Simulation summary

Within RPBE, the (110) surface of Ni2PtCu2Al5 in P4/mmm (slab: large) is found to have a ΔE_H (RPBE) of -0.23 eV, a CH3 adsorption energy using the revised PBE functional of Hammer, Hansen and Nørskov of 0.91 eV and a RPBE adsorption energy difference ΔE_H − ΔE_CH3 of -1.14 eV.

Within DFT-r2SCAN, Ni2GeSb in P-6m2 is found to have a ΔEf of -0.22 eV/atom.

Within r2SCAN+rVV10, Au2SiS3 in Fmmm is found to have a ΔEf of -0.35 eV/atom.

the Ca3Cd7(OH)10Cl10(001) surface in P2/m was studied in r2SCAN+rVV10, where its ionization energy (IE) calculated with a semilocal XC functional equals 8.38 eV and its semilocal EA equals 6.56 eV.

Within r2SCAN+rVV10, Cs2Sr3Ti4O11F2 in Fmm2 is found to have a theoretical density of 5.05 g/cc, an E_hull (compound itself excluded from the hull) of 66 meV atom⁻¹ and a cohesive energy of 6.07 eV/atom.

Within DFT-r2SCAN, AgZn2GaS4 in I-42m is found to have a volume per atom of 20.5 A^3/atom.

intermetallic Cs2MgSn in Cmcm was studied in DFT-HSE06, where its calculated energy gap equals 0.00 eV.

Li4CdGe2TeSe6 in Cc was studied in DFT-HSE06, where its calculated minimum direct band gap equals 2.84 eV and its calculated E_gap with SO coupling equals 2.58 eV.